Calculations on BiNi₂InO₆ in R3 with r2SCAN+U yield an average net Bader charge per Bi atom of 2.53 e, an average net Bader charge per Ni atom of 1.33 e, an average net Bader charge per In atom of 1.98 e and an average net Bader charge per O atom of -1.19 e.
With r²SCAN, we obtain for Y₂Th in R3̄m an E_f of 0.01 eV/atom.